PBEsol at r2SCAN's lattice run on zinc-blende ZnS in F-43m, S-on-Zn antisite defect, charge state -1, C1 symmetry (remark: may depend on the cell's size and k-points) finished: length of the defect's S-S bond = 2.143 Å